NiO2Ra in Cmcm, #63 by r2SCAN+U => nearest neighbours (Ni–O) 1.89 Å, nearest neighbours (Ra–O) 2.77 Å
Bi2NSeSr6 in P21/c, #14 by r2SCAN+rVV10 => nearest neighbours (Sr–N) 2.59 Å, nearest neighbours (Sr–Se) 3.00 Å, nearest neighbours (Sr–Bi) 3.38 Å
CaZr4Rh5 in P4/mmm by r2SCAN => nearest neighbours (Zr–Rh) 2.70 Å, nearest neighbours (Ca–Rh) 3.17 Å
Pt2Cu3Au3 in Immm by r2SCAN => nearest neighbours (Pt–Cu) 2.64 Å, nearest neighbours (Cu–Au) 2.68 Å
Ca6Co3FeO12 in C2, #5 by r2SCAN+U => nearest neighbours (Co–O) 1.90 Å, nearest neighbours (Fe–O) 2.05 Å, nearest neighbours (Ca–O) 2.32 Å
Al2Br4I4Mn in C2/m, #12 by r2SCAN+U+rVV10 => nearest neighbours (Al–Br) 2.27 Å, nearest neighbours (Al–I) 2.57 Å, nearest neighbours (Mn–Br) 2.78 Å
Ag4F5Li in I4, #79 by r2SCAN => nearest neighbours (Li–F) 1.98 Å, nearest neighbours (Ag–F) 2.36 Å
Al4Au3MgSr2 in P-4m2, #115 by r2SCAN => nearest neighbours (Au–Al) 2.56 Å, nearest neighbours (Mg–Al) 2.73 Å, nearest neighbours (Sr–Al) 3.38 Å
CaAgAl in Imma by r2SCAN => nearest neighbours (Al–Al) 2.79 Å, nearest neighbours (Ag–Al) 2.81 Å, nearest neighbours (Ca–Al) 3.26 Å
Ag4GaLa2Zn3 in P-4m2, #115 by r2SCAN => nearest neighbours (Ag–Zn) 2.55 Å, nearest neighbours (Ag–Ga) 2.62 Å, nearest neighbours (La–Ag) 3.35 Å
Cl2I4K2Te in C2/m, #12 by r2SCAN+rVV10 => nearest neighbours (Te–Cl) 2.56 Å, nearest neighbours (Te–I) 2.94 Å, nearest neighbours (K–Cl) 3.17 Å
BiGeO5Yb in Pbca, #61 by r2SCAN => nearest neighbours (Ge–O) 1.74 Å, nearest neighbours (Bi–O) 2.15 Å, nearest neighbours (Yb–O) 2.26 Å
Ac2Ni2In in Cmmm by r2SCAN => nearest neighbours (Ni–Ni) 2.44 Å, nearest neighbours (Ac–Ni) 3.10 Å, nearest neighbours (Ni–In) 3.13 Å
ZrMoB3 in Cmcm by r2SCAN => nearest neighbours (B–B) 1.81 Å, nearest neighbours (Mo–B) 2.35 Å, nearest neighbours (Zr–B) 2.49 Å
Ca2Ni3 in Immm, #71 by r2SCAN => nearest neighbours (Ni–Ni) 2.39 Å, nearest neighbours (Ca–Ni) 2.93 Å
Ag3Cd4CsF12 in Im-3, #204 by r2SCAN => nearest neighbours (Cd–F) 2.23 Å, nearest neighbours (Ag–F) 2.39 Å, nearest neighbours (Cs–F) 3.07 Å